Computed values

We ran r2SCAN+rVV10 on PaMnSi<sub>2</sub> in Pnma, no. 62 and found that its density is 8.49 g/cm³, its energy above competing phases is -9 meV/atom, its cohesive energy is 5.54 eV/atom and its states at Fermi level is 0.75 per eV per atom.
We ran the study of a defect (r2SCAN+rVV10, along one configuration coordinate) on Cu substituting for Bi in orthorhombic Bi<sub>2</sub>Se<sub>3</sub> in Pnma, no. 62 and found that its width of the defect's emission band at half its height, at 300 K is 0.23 eV and its defect's Huang-Rhys factor is 12.4.
We ran r2SCAN+rVV10 on Ir<sub>4</sub>Si<sub>5</sub> in P2<sub>1</sub>/m, no. 11 and found that its bulk modulus is 225 GPa.
When Bi3InS6 in R3m is calculated with optB86b-vdW, the net magnetic moment is 0.00 μB per atom.
When a (10-12) slab of BaZrGe<sub>3</sub>O<sub>9</sub> in P-6c2, no. 188 is calculated with r2SCAN meta-GGA, the surface energy is 1.21 J/m².
We ran HSE06 hybrid DFT on Ba<sub>8</sub>SrAu<sub>4</sub>ReO<sub>16</sub> in Pm, no. 6 and found that its computed band gap is 2.28 eV.
When Mg2GeO4 in Fd-3m is calculated with r2SCAN+U, the bulk modulus is 177 GPa. When Mg2GeO4 (Fd-3m) is measured, the bulk modulus is 179 GPa (spinel, single crystal, 298 K, adiabatic).
We ran r2SCAN meta-GGA on Al<sub>35</sub>SiAs<sub>36</sub> in P-3m1, no. 164 and found that its density is 4.69 g/cm³, its energy above competing phases is 321 meV/atom, its cohesive energy is 3.54 eV/atom and its states at Fermi level is 0.13 per eV per atom.
We ran r2SCAN meta-GGA on Gd<sub>7</sub>ScNb<sub>8</sub>O<sub>32</sub> in C2, no. 5 (remark: the magnetic order is undecided) and found that its largest atomic moment is 6.88 μB, its magnetisation is 0.14 T and its lead of parallel spins over the best other order is -1 meV per magnetic atom.
We ran r2SCAN+U on Sr<sub>16</sub>Ni<sub>15</sub>CoO<sub>48</sub> in Cm, no. 8 and found that its formation energy is -1.88 eV per atom.
When YSi in Pnma is calculated with r2SCAN meta-GGA, the mean energy of a set of vacancies is 2.19 eV.
We ran r2SCAN meta-GGA on CdZn<sub>4</sub>O<sub>5</sub> in I-4m2, no. 119 and found that its bulk modulus is 140 GPa.
When KLiTe<sub>2</sub> in Pnma, no. 62 is calculated with r2SCAN+rVV10, the shear modulus is 9 GPa and the Young's modulus is 23 GPa.
When the (130) surface of Hf4BN2 in Cmcm is calculated with GGA-PBEsol, the surface energy is 2.12 J/m².
When Ga2GeSe in I-42d is calculated with r2SCAN+rVV10, the volume is 23.5 Å³ per atom.
We ran r2SCAN+rVV10 on NiAl<sub>2</sub>Se<sub>4</sub> in P-3m1, no. 164 and found that its exfoliation energy is 15.4 meV/Å² and its exfoliation energy without the dispersion term is 2.61 meV/Å².
We ran r2SCAN meta-GGA on Ca<sub>7</sub>ZnSc<sub>16</sub>Se<sub>32</sub> in C2/m, no. 12 and found that its formation energy is -1.99 eV per atom.
We ran r2SCAN meta-GGA on a (110) slab of TlSe-type TlInSe<sub>2</sub> and found that its surface energy is 0.16 J/m².
We ran r2SCAN+rVV10, against HSE06's band edges on interstitial H in beta-InSe in P63/mmc and found that its defect's deepest level, from the nearer band edge is 0.42 eV, its defect's donor level, below the conduction-band bottom is 0.42 eV, its defect's acceptor level, above the valence-band top is 0.78 eV and its formation energy of interstitial H⁺ at the valence-band top is 1.10 eV.
When chalcopyrite LiAlTe<sub>2</sub> is calculated with G0W0@r2SCAN (with r2SCAN's spin-orbit coupling added), the computed least direct gap by G0W0 with spin-orbit coupling is 3.52 eV and the computed excess of the least direct gap over the band gap by G0W0 with spin-orbit coupling is 0.00 eV.
When Li<sub>2</sub>ZnGe<sub>3</sub> in P3m1, no. 156 is calculated with r2SCAN+rVV10, the bulk modulus is 61 GPa.
When a (211) slab of PuSi in Pnma, no. 62 is calculated with r2SCAN meta-GGA, the work function is 3.26 eV.
We ran a search for surface states (r2SCAN) on BaSrZr<sub>2</sub>O<sub>6</sub> in P4/mmm, no. 123 (face: (1 1 0)) (remark: the crystal distorts in a learned potential) and found that its computed part of the gap that surface states fill is 0.14 eV, its computed reach of filled surface states into the gap is 0.14 eV and its computed reach of empty surface states into the gap is 0.00 eV.
When MnTa<sub>2</sub>O<sub>6</sub> in P4<sub>2</sub>/mnm, no. 136 is calculated with r2SCAN meta-GGA, the computed least direct gap is 1.70 eV.